Calculated properties

Q: What does MS-B86bl give for the (10-10) surface of Al<sub>3</sub>CoNi<sub>2</sub>Zr<sub>3</sub> in P-62m (slab thickness = 11.7 Å)?
A: The calculated bandgap energy is 0.00 eV.

Q: What does r²SCAN+rVV10 give for hafnium substituting for vanadium (Hf<sub>V</sub>) in Co<sub>3</sub>V in Pm-3m (sublattice concentration 1/8)?
A: The substitutional energy is 0.11 eV.

Q: What does N12 give for the (11-20) surface of C<sub>2</sub>SV<sub>4</sub>Zn in P-6m2 (slab thickness = 7.5 Å)?
A: The D(E) averaged from about 0.2 eV below to about 0.2 eV above E<sub>F</sub> is 0.874 states/eV per atom.

Q: What does hybrid DFT (HSE06) give for the (001) surface of AgCa<sub>2</sub>N in Cmcm (slab thickness = 4.9 Å)?
A: The calculated bandgap energy is 0.00 eV.

Q: What does DFT (LDA) give for a neutral Co vacancy in CoCuSn2 in P-6m2 (32-atom cell)?
A: The D(E) averaged from about 0.4 eV below to about 0.4 eV above E<sub>F</sub> is 0.709 states/eV per atom.

Q: What does PET-OMAD-S (machine-learned potential) give for BiSn<sub>2</sub>Sr<sub>2</sub> in Cmmm?
A: The lowest Γ-point phonon frequency excluding acoustic modes (imaginary reported as negative) is 15.32 cm-1.

Task: estimate the DFT-PBEsol result for FeHf<sub>4</sub>Pt in P4/mcc.
Answer: D(E) averaged from about 0.4 eV below to about 0.4 eV above E<sub>F</sub> 1.071 states/eV per atom, G<sub>VRH</sub> 40.74 GPa, VRH-averaged elastic modulus E 111.9 GPa, elastic tensor component C<sub>11</sub> 207.4 GPa, elastic tensor component C<sub>12</sub> 168.5 GPa and elastic tensor component C<sub>13</sub> 86.23 GPa

Q: What does DFT-PBEsol give for RbIn3 in I-4m2?
A: The E<sub>form</sub> is -0.12 eV atom⁻¹.

Q: What does DFT (r2SCAN) give for LaCoNi in P-6m2?
A: The D(E) averaged from about 0.4 eV below to about 0.4 eV above E<sub>F</sub> is 1.250 states/eV per atom.

Task: estimate the DFT (LDA) result for scandium substituting for molybdenum (Sc<sub>Mo</sub>) (site 1 of 2) in Mo<sub>2</sub>S<sub>7</sub>SeV<sub>2</sub> in P3m1 (sublattice concentration 1/6) (remark: doubtful: it includes the strain energy of another functional's geometry).
Answer: substitutional energy 0.36 eV

Q: What does DFT-PBEsol give for Al<sub>5</sub>Mo in C2/c?
A: The D(E) averaged from about 0.4 eV below to about 0.4 eV above E<sub>F</sub> is 0.268 states/eV per atom.

Task: estimate the rSCAN result for As<sub>2</sub>IrRuSc in F222 (remark: doubtful: it includes the strain energy of another functional's geometry).
Answer: ΔE<sub>mix</sub> vs. I4/mmm ScRu<sub>2</sub>As<sub>2</sub> and I4/mmm ScIr<sub>2</sub>As<sub>2</sub> -22.68 meV atom⁻¹

Task: estimate the PET-MAD-S 1.6 (machine-learned potential) result for Ti6N5 in C2/m.
Answer: lowest Γ-point phonon frequency excluding acoustic modes (imaginary reported as negative) 223.6 cm-1

Q: What does DFT (r2SCAN) give for a two-dimensional crystal of GaIn<sub>3</sub>SSe<sub>3</sub>?
A: The electron affinity (EA) is 4.29 eV.

Task: estimate the DFT (r2SCAN) result for a neutral C-on-Si antisite (next to 4 Si) in Sn3Si4C3 in Cm (30-atom cell, from the pure elements).
Answer: ΔE<sub>f</sub> 0.24 eV

Task: estimate the DFT (r2SCAN) result for nickel substituting for aluminum (NiAl) in delafossite AgAlO<sub>2</sub> in R-3m (sublattice concentration 1/7).
Answer: substitutional energy 5.78 eV